Simulation summary

When an O atom (bonded to 1 In, 1 Ga and 2 Zn; 3.57 Å from the defect) at an O vacancy holding one H (charge -1; as H on metal; the missing O was bonded to 2 Ga and 1 Zn; nearest metals Ga at 1.6 Å, Zn at 1.7 Å, Ga at 1.9 Å, Ga at 2.9 Å and Zn at 3.4 Å) in amorphous oxide with a metal composition of In:Ga:Zn = 1:3:2 is calculated with LAK on r2SCAN geometries (remark: such values missed their lab check; a learned potential made the glass; it may ionize in a larger cell; metals trap two of the electrons, and in HSE06 such forms are almost never as stable as charge +1), the quadrupole coupling C_Q of ¹⁷O is 2.70 MHz. We ran RPBE on TaIr [Pmma] (remark: not checked against measurements; the lattice has imaginary phonons at 295 K in one or more functionals) and found that its product ρλ of resistivity and mean free path (constant mean free path, along a) is 11.8 ×10⁻¹⁶ Ω m², its product ρλ of resistivity and mean free path (constant mean free path, along b) is 6.73 ×10⁻¹⁶ Ω m², its product ρλ of resistivity and mean free path (constant mean free path, along c) is 10.2 ×10⁻¹⁶ Ω m² and its product ρλ of resistivity and mean free path (constant mean free path, averaged over directions) is 9.06 ×10⁻¹⁶ Ω m².